When C15 Mn2Zr [Fd-3m] is calculated with PBEsol, the D(E) averaged from about 0.4 eV below to about 0.4 eV above EF is 1.236 states/eV per atom, the spin polarization around the Fermi energy is 25.80 %, the largest on-site spin moment is 0.797 Bohr magnetons, the magnetocrystalline anisotropy energy (MAE, easy axis positive) is 0.000 meV per atom, the magneto-crystalline anisotropy energy (MAE) per volume (positive values favour an easy axis) is 0.000 MJ/m³ and the M_orb for the most magnetic atomic species is -0.008 Bohr magnetons.